| formula | case | method | remark | result |
|---|---|---|---|---|
| reaction Mo((CH3)3CN)(N(CH3)2)* → Mo((CH3)3CN)* + N(CH3)2* on Mo/N-terminated β-Mo2N(001) | - | r2SCAN+rVV10//rev-vdW-DF2 | this method puts whole depositions too far uphill; the program warned about an electronic state | ΔE_r (each adsorbed species calculated separately) 1.24 eV |
| clean tungsten (110) surface | reaction [S]* + MoO2Cl2 → Cl* + [S]MoO2Cl* at a full inhibitor layer of butanethiol (bound by BuSH → C4H9* + S* + ½ H2; 2.7 per nm²), 1.48 nm² cell | optB88-vdW//r2SCAN+rVV10 | not checked against measurements | adsorbed-product state energy with respect to the isolated reactants -0.83 eV; ΔE, separated reactants → separated products 3.38 eV |
| clean ruthenium (0001) surface | reaction MoO2Cl2 → MoO2Cl* + Cl*, 1.01 nm² cell | RPBE//r2SCAN+rVV10 | not checked against measurements | annealed-surface reaction energy, separated reactants to adsorbed products -1.99 eV |
| the reaction Mo(Cp)* → Mo(cyclo[CCHCHCHCH])* + H* on Si-terminated tetragonal MoSi2(112) | - | RPBE//rev-vdW-DF2 | this method puts whole depositions too far uphill | ΔE_r (each adsorbed species calculated separately) 0.18 eV |
| bare WC(0001), ending in W | reaction Ru(EtCp)2 → C14H17Ru* + H* (by C-H scission; Ru(EtCp)2 = bis(ethylcyclopentadienyl)ruthenium), 0.88 nm² cell | optB88-vdW//r2SCAN+rVV10 | not checked against measurements | adsorbed-product state energy with respect to the isolated reactants -3.42 eV |
| elementary step CH3CH2CHC* + * → CH3CHCHC* + H* on Ir(211) | - | optB88-vdW//rev-vdW-DF2 | not checked against measurements | ΔE_r (each adsorbed species calculated separately) -0.47 eV |
| bond scission of adsorbed SiH2CH3 that gives CH3* and SiH2* on the Si-terminated (110) surface of Mo3Si | - | optB88-vdW//rev-vdW-DF2 | not checked against measurements | ΔE_r (each adsorbed species calculated separately) 0.18 eV |
| amorphous Al2O3 surface bearing 7.2 OH groups per nm² | reaction O-H* + MoCl5 → O-MoCl4* + HCl at a full inhibitor layer of butylsilane (bound by SiH3(nBu) + H* → SiC4H11* + H2; 2.7 per nm²), 1.11 nm² cell | r2SCAN+rVV10 | not checked against measurements; one patch of a glass that a learned potential made; the separated products may be too high; the slab has a lower form | ΔE, separated reactants → separated products -0.28 eV |
| dissociation of adsorbed OH into H* and O* on Mo(110) at an O precoverage of 8.0 nm⁻² | 1.12 nm² cell | RPBE//rev-vdW-DF2 | not checked against measurements | ΔE_r (each adsorbed species calculated separately) -0.56 eV |
| reaction of adsorbed AlH(CH3)2 with adsorbed TiBr4 to give adsorbed AlH(CH3)2Br and adsorbed TiBr3 on Al-terminated γ-TiAl(110) | - | optB88-vdW//rev-vdW-DF2 | this method puts whole depositions too far uphill; a bond is so stretched that an adsorbate may be little more than its pieces | ΔE_r (each adsorbed species calculated separately) 0.23 eV |
| clean p(2×2)-reconstructed Si(100) surface with asymmetric dimers | reaction PCl3 → PCl2* + Cl*, 1.18 nm² cell | r2SCAN+rVV10 | not checked against measurements | adsorbed-product state energy with respect to the isolated reactants -3.23 eV |
| NH2- and H-covered AlN(10-10), each outermost Al bearing one NH2 and each outermost N one H | reaction N-H* + SiH(NMe2)3 → N-SiH(NMe2)2* + HNMe2 (first ligand exchange), 0.93 nm² cell | ωB97M-V//r2SCAN+rVV10 | not checked against measurements; other bonds change too | energy of reaction between isolated reactants and isolated products -0.38 eV; E_rxn with the gaseous product still adsorbed, relative to the separated reactants -0.84 eV; E_des (product) 0.45 eV |
| the reaction AlH(CH3)2* → AlH(CH3)* + CH3* on Al/Ni-terminated NiAl(110) precovered with 12.8 Al per nm² | 0.94 nm² cell | RPBE//rev-vdW-DF2 | this method puts whole depositions too far uphill; an adsorbed state may be short-lived; the surface itself rearranges | ΔE_r (each adsorbed species calculated separately) -0.20 eV |
| amorphous Si3N4 with 4.3 NH2 and 4.3 NH per nm² | etch step (*N)3Si(NH2) + HCl(g) → (*N)2SiCl(NH2) + *NH (HCl breaking the Si-N back bond), at the Si that starts bonded to N at 1.72, N at 1.75, N at 1.77 and N at 1.77 Å, whose 1.77 Å bond breaks, 1.16 nm² cell | HSE06-D3(BJ)//r2SCAN+rVV10 | not checked against measurements; its edge-sharing tetrahedra may be unusually reactive; one patch of a glass that a learned potential made; one site of one small amorphous model; the surface is metastable, as it has a lower form | E(product) − E(separated reactants) -0.44 eV |
| clean TiN(100) | reaction [C2H6N]* + Ru(dmbd)(CO)3 → [C2H6N]Ru(dmbd)(CO)2* + CO (Ru(dmbd)(CO)3 = tricarbonyl(2,3-dimethylbutadiene)ruthenium) at a full inhibitor layer of bis(dimethylamino)dimethylsilane (bound by SiMe2(NMe2)2 → SiC4H12N* + C2H6N*; 1.1 per nm²), less one molecule per cell,, 1.78 nm² cell | optB88-vdW//r2SCAN+rVV10 | not checked against measurements | adsorbed-product state energy with respect to the isolated reactants 0.54 eV; ΔE, separated reactants → separated products 0.81 eV |
| scission of chemisorbed SiH3OH into adsorbed SiH2OH and adsorbed H on CsCl-type RuSi(110) with Ru/Si termination | - | rev-vdW-DF2 | not checked against measurements | ΔE_r (each adsorbed species calculated separately) 0.02 eV |